Calculated properties

formula  symmetry  case  theory  remark  result
GaAl$_5$As$_3$Sb$_3$  P3m1  $\mathrm{S_{As}}$ (next to 1 Al and 3 Ga), 1 in 12  LDA  doubtful: it includes the strain energy of another functional's geometry  energy of substitution -0.13 eV
Ag$_2$PdF$_4$  -  (010) thin film, about 9 Å thick (on the ordered crystal's own axes), with Cl for the outermost F  LDA  -  electron affinity χ 5.04 eV
InZnVF6  P312  (11-20) surface, 10.7 Å film  r2SCAN  -  highest spin magnetic moment among all atomic sites 1.634 μ_B
PdNi2B  Cmcm  -  PET-OMat-S (machine-learned potential)  -  polycrystalline shear modulus in the Voigt-Reuss-Hill approximation 56.81 GPa; VRH Young's modulus 155.7 GPa; max. Γ phonon freq. (computed cell) 536.5 cm-1; isotropic Poisson ratio (VRH) 0.370; polycrystalline P-wave velocity 5.458 km/s; S-wave velocity of the polycrystalline material 2.476 km/s